Calculated properties

Calculations on NaBH4 in #137 with PBE+D3 yield a unit cell dimension a of 4.237 angstrom and a c-axis lattice parameter of 5.765 angstrom. Experimentally, NaBH4 (P42/nmc) has a = 4.332 Å (low-temperature tetragonal, below 190 K, X-ray diffraction).
Calculations on Mg10Si3O14(OH)4 in #34 with HSE06 yield a bulk modulus B0 of 151 GPa. Experiment gives Mg10Si3O14(OH)4 (superhydrous phase B, Pnnm) a bulk modulus of 142.6 GPa (300 K, pressure derivative 5.8, quartz pressure standard, diamond anvil cell compression).
With r2SCAN0, we obtain for CeWO4Cl in Pc (on the r2SCAN+U structure) a calculated energy gap of 4.1 eV.
Calculations on thallium vanadium sulfide (Tl3VS4) in #217 with vdW-DF-cx yield a unit cell dimension a of 7.463 angstrom. Experimentally, it has a = 7.497 Å (cubic).